DFT results

Compound; Symmetry; System; Theory; Remark; Result
the aqueous cleavage of the Si-C bond of Si(OH)3-CH2Si(OH)3 (a cluster model of SiC or SiCO) by HF2⁻; -; 3 further explicit waters, etchant at 1 mol/L, associative path; ωB97M-V/SMD//B3LYP-D4; "this method missed its lab check; the change with temperature is unreliable"; "Gibbs energy of activation at 80 °C taken as the largest increase from the reactants or any preceding minimum 150.9 kJ mol⁻¹; log10 of the Eyring rate constant per bond (s⁻¹) at 80 °C and 1 M etchant -9.5"
wurtzite AlN; P63mc; Ca on Al's site next to Ge on Al's site, charge +1, spin 1/2, about C1 symmetry, nucleus: Ca with 5 N at 2.17 to 2.90 Å, part of the defect, 2.21 Å from the atom with the most spin; HSE06; -; "⁴³Ca nuclear quadrupole coupling constant -3.43 MHz; η_EFG 0.29; atomic spin population (Voronoi partitioning) 0.049 electrons; local s-channel spin population (PAW-sphere projection) 0.006 electrons; N_p↑ − N_p↓ in the atom's PAW sphere 0.014 electrons; N_d↑ − N_d↓ in the atom's PAW sphere 0.032 electrons"
a 4-atom Bi cluster on monolayer 1T-PtSe2; -; unreacted with the surface; PBEsol; the same calculation in r2SCAN+rVV10 missed its lab check; ΔE(upright or heaped − flat-lying) -1.22 eV
reaction Ru(CH2C(CH)CH2)(CO)3* → Ru(CO)3* + CH2C(CH)CH2* on Ru(0001) precovered with 12.6 O per nm²; -; simulation cell of 1.59 nm² in the surface plane; RPBE//rev-vdW-DF2; the barrier may be too high, as the path starts above the reactants' lowest state; "barrier height from the adsorbed reactant to the transition state 0.97 eV; transition-state energy relative to the separately adsorbed products 1.92 eV"
amorphous multicomponent oxide with In, Ga and Zn cations in a mole ratio of 3:1:1; -; "O atom (bonded to 1 In and 2 Ga; 3.92 Å from the defect) at an O vacancy with one H 3.6 Å away (charge -1; as H on metal; the missing O was bonded to 2 In and 1 Zn; the metals nearest to the vacant site are In at 1.6 Å, In at 2.1 Å, In at 2.2 Å, Zn at 2.6 Å and Zn at 3.1 Å)"; r²SCAN; "such values missed their lab check; a learned potential made the glass; it may ionize in a larger cell; metals trap two of the electrons, and in HSE06 such forms are almost never as stable as charge +1"; "C_Q (e²qQ/h) of ¹⁷O 3.28 MHz; quadrupolar asymmetry 0.37"
reaction Cu(P(CH3)3)(Cp)* → Cu(Cp)* + P(CH3)3* on Al-terminated θ-CuAl2(001) precovered with 15.9 Al per nm²; -; simulation cell of 1.83 nm² in the surface plane; harmonic transition-state theory on r2SCAN+rVV10//rev-vdW-DF2; "the same calculation in rev-vdW-DF2 missed its lab check on clean surfaces' barriers; may be too fast, as any rise to the separated fragments isn't counted"; log10 of the reactive sticking coefficient at 300 °C 0.0
hydroxylated wurtzite ZnO(0001), with 5.6 bridging OH per nm²; -; "surface Zn atom (bonded to 3 O, and to Br of the adsorbate; 1.1 Å below the adsorbate-free surface's top heavy atom; one of 2 alike) beside the adsorbed product of the step O-H* + SnBr4 → O-SnBr3* + HBr, coverage 0.92 per nm²"; PBEsol ΔSCF on r2SCAN+rVV10 geometries; "its lab check passed, but had no case like this; the slab has an unscreened polarization field; the slab's own field lowers the top's lines by roughly 0.2 eV against the substrate's; the product may have lower forms"; ΔBE(Zn 2p3/2) vs. the substrate peak 0.34 eV
ordinary Si-Si bond close to the interface of SiO2 with Si0.75Ge0.25(001) coherently strained to Si; -; 1.5 Å into the Si0.75Ge0.25 from interface 1, total charge 0, reaction: Si-Si + H2O → Si-OH + H-Si; r2SCAN + harmonic transition-state theory; "one path at one site in one model; a route with other bond changes is lower; HSE06 and r2SCAN have different tops; only H's modes are counted; no tunnelling; not checked against measurements"; "forward H/D kinetic isotope effect at 125 °C 4.7; forward H/D kinetic isotope effect at 400 °C 2.7; ratio of reverse rate constants for H and D, k_r(H)/k_r(D), at 125 °C 2.0; ratio of reverse rate constants for H and D, k_r(H)/k_r(D), at 400 °C 1.7"